DFT results

LAK on r2SCAN geometries gives an O atom (bonded to 2 In and 2 Zn; 3.29 Å from the defect) at an O vacancy (charge +2; the missing O was bonded to 1 Ga and 2 Zn; nearest metals Zn at 2.0 Å, Zn at 2.0 Å, Ga at 2.6 Å, Ga at 2.9 Å and In at 3.7 Å) in a-InGaZnO₄ (remark: such values missed their lab check; a learned potential made the glass; includes a lasting rearrangement of the glass) a quadrupole coupling C_Q of ¹⁷O of 3.15 MHz.